Calculated properties

Cr2B3 [Cmcm], -0.5% uniaxial strain along [010] by PBEsol → D(E) averaged from about 0.2 eV below to about 0.2 eV above EF 0.637 states/eV per atom, E_strain 0.394 meV/atom, uniaxial stress (tension positive) -2.810 GPa